According to HSE06 on r2SCAN geometries, a Ga atom (bonded to 4 O; 3.91 Å from the defect) (the lower in coupling of 2 such) at an O vacancy (charge 0; the missing O was bonded to 2 Ga and 1 Zn; nearest metals Ga at 1.6 Å, Ga at 1.6 Å, Zn at 2.0 Å, Zn at 3.8 Å and In at 3.8 Å) in amorphous InGaZnO4 (remark: such values missed their lab check; a learned potential made the glass) has a quadrupole coupling C_Q of ⁷¹Ga of -8.7 MHz.